N₂H₄/W(110) adsorption system by detailed balance with unit sticking on RPBE//rev-vdW-DF2 (remark: the same calculation in rev-vdW-DF2 missed its lab check on binding energies) → log10 of the desorption rate constant in s⁻¹ (200 °C) 7.1, log10 of the desorption rate constant in s⁻¹ (300 °C) 8.8, log10 of the desorption rate constant in s⁻¹ (400 °C) 10.0
gas-phase ion-pair dissociation e⁻ + TaHCl₃ → TaHCl₂⁺ + Cl⁻ + e⁻ by CCSD(T)//ωB97X-D3(BJ) (remark: not checked against measurements) → thermochemical threshold energy at 0 K 8.86 eV
reaction Mo(CH3C(CH2)(CH3)N)((CH3)3CN)Cl2* → Mo((CH3)3CN)Cl2* + CH3C(CH2)(CH3)N* on Mo(110) by harmonic transition-state theory on rev-vdW-DF2 (remark: this method missed its lab check on barriers; the barrier may be far too high, as the path may not begin at the reactant's lowest pose; further bonds break past the saddle) → log10 of the forward rate constant in s⁻¹ (200 °C) 5.7, log10 of the forward rate constant in s⁻¹ (300 °C) 7.0, log10 of the forward rate constant in s⁻¹ (400 °C) 7.8
gas-phase ion-pair formation e⁻ + AsCl2(NEtMe) → AsCl(NEtMe)⁺ + Cl⁻ + e⁻ by B2GP-PLYP-D3(BJ)//ωB97X-D3(BJ) (remark: not checked against measurements) → thermochemical threshold energy at 0 K 6.41 eV
clean In₂O₃(111) surface of the bixbyite phase, ligand transfer O* + SOCl2 → O-SOCl* + Cl*, which hands Cl to a top In atom (originally bonded to 5 O), 1.78 nm² cell by transition-state theory on HSE06-D3(BJ)//r2SCAN+rVV10 (remark: not checked against measurements; the barrier may be largely the molecule's release from another site; the ligand ends on another atom) → log10 of the rate of crossing the barrier in s⁻¹ (from the gas at 1 Torr, per free site, 250 °C) 3.8, log10 of the rate of crossing the barrier in s⁻¹ (from the gas at 1 Torr, per free site, 350 °C) 3.3, log10 of the rate constant of crossing the barrier in s⁻¹ (from the adsorbed state, 150 °C) 4.3, log10 of the rate constant of crossing the barrier in s⁻¹ (from the adsorbed state, 250 °C) 5.9, log10 of the rate constant of crossing the barrier in s⁻¹ (from the adsorbed state, 350 °C) 7.1
elementary step SiH₃Cl* → SiH₂Cl* + H* on the Si termination of tetragonal MoSi₂(112) at 14.5 nm⁻² F precoverage, 1.24 nm² cell by harmonic transition-state theory on optB88-vdW//rev-vdW-DF2 (remark: the same calculation in rev-vdW-DF2 missed its lab check on clean surfaces' barriers; the layer has a lower arrangement that the search missed; the surface itself rearranges; the layer rearranges into a higher form than its reference, and a lower one may exist; may include a further rebuilding of the surface) → log10 of the reaction probability per collision from the gas (300 °C, if the layer doesn't block it) -12.0
corundum-type gallium oxide, Coᵢ defect by DD-RSH-CAM (remark: a lower state may be missing; a further charge may be stable; this method missed its lab check) → lowest stable charge 0.00 e
B27-titanium monoboride, (001) top surface, current in that plane and perpendicular to [010], single crystal with fully diffuse surfaces by r2SCAN + a Boltzmann size-effect model (remark: not checked against measurements; its bulk resistivity comes from a calculation that missed its lab check) → square-wire resistivity at 295 K (5 nm wide) 68.6 μΩ cm, square-wire resistivity at 295 K (10 nm wide) 46.5 μΩ cm, square-wire resistivity at 295 K (20 nm wide) 35.6 μΩ cm
subsurface interstitial N under the Si-terminated MnP-type RhSi(011) surface, axes b < a < c, 1.3 N atoms/nm², most stable site up to 2.15 Å deep by BEEF-vdW on rescaled rev-vdW-DF2 geometries (remark: the same calculation in rev-vdW-DF2 missed its lab check on pure metals) → absorption energy (N taken from gaseous NH3 minus 3/2 H2, negative if exothermic) 2.65 eV, energy relative to N on the surface 1.04 eV
In-Ga-Zn oxide (amorphous, 1:3:2 metal atomic ratio), O atom (bonded to 2 In and 1 Ga at 1.87 to 2.48 Å), defect-free, quenched sample 1 by HSE06 on r2SCAN geometries (remark: such values missed their lab check; a learned potential made the glass) → quadrupole coupling C_Q of ¹⁷O 5.24 MHz
Si–Si bond oxidation in Si(SiH₃)₂(OH)-SiH₃ (Si cluster model) by aqueous HO₂⁻, 2 further explicit waters, etchant at 1 mol/L, multistep oxidation by LC-ωPBE-D3(BJ)/SMD//B3LYP-D4 (remark: this method missed its lab check; the change with temperature is unreliable) → log10 of the Eyring rate per bond in s⁻¹ (80 °C, 1 mol/L of etchant) 5.0
gas-phase dissociative ionization e⁻ + TaEtCl → TaEt⁺ (rearranged) + Cl + 2 e⁻ by CCSD(T)//ωB97X-D3(BJ) (remark: not checked against measurements; a ground state's spin is unsure; spin-contaminated) → thermochemical threshold energy at 0 K 11.86 eV